crystal	case	functional	remark	isotropic ⁹Be hyperfine coupling a [MHz]	axial ⁹Be hyperfine coupling b (A∥ = a + 2b) [MHz]	quadrupole coupling eQVzz/h of ⁹Be [MHz]	net spin on the atom (in its Voronoi cell) [electrons]	net s spin on the atom (in its PAW sphere) [electrons]	net p spin on the atom (in its PAW sphere) [electrons]
w-AlN	complex of beryllium on the aluminum site and an aluminum vacancy, charge -1, spin 3/2, about Cs symmetry, nucleus: Be with 4 N at 1.76 to 1.83 Å, part of the defect, 1.76 Å from the atom with the most spin	HSE06	a state with opposed spins is lower; the ground state is unsure	1.40	-0.34	-0.15	-0.006	-0.003	-0.007